DFT results

Task: estimate the TASK result for oxygen vacancy with incorporated nitrogen near the interface between amorphous SiO2 and the amorphous InGaZnO4 beneath it (within non-crystalline InGaZnO4, 6.4 Å from interface no. 1) (remark: one site in one model; a metastable level in HSE06; the glass itself may hold the carrier; the same calculation in HSE06 missed its lab check).
Answer: thermodynamic charge-state transition energy (0/-1) measured from the valence band top of amorphous InGaZnO4 0.88 eV

Task: estimate the TASK result for oxygen vacancy with incorporated nitrogen near the interface between amorphous Al2O3 and the amorphous InGaZnO4 beneath it (within non-crystalline InGaZnO4, 1.6 Å from interface no. 2) (remark: one site in one model; the glass itself may hold the carrier; includes a wider rearrangement of the stack; an unsure charge correction; the same calculation in HSE06 missed its lab check).
Answer: thermodynamic charge-state transition energy (+4/+3) measured from the valence band top of amorphous InGaZnO4 0.07 eV, thermodynamic charge-state transition energy (+3/0) measured from the valence band top of amorphous InGaZnO4 0.90 eV and thermodynamic charge-state transition energy (+3/-1) measured from the valence band top of amorphous InGaZnO4 0.88 eV